First-principles data

## polar orthorhombic (Pca21) Hf0.5Zr0.5O2 with La on 12.5% of the cation sites and compensating vacancies on 3.12% of the O sites, stress-free, one quasi-random Hf14Zr14La4O62 cell
r2SCAN results
remark: not checked against measurements
theoretical E_g (counting any defect levels): 4.2 eV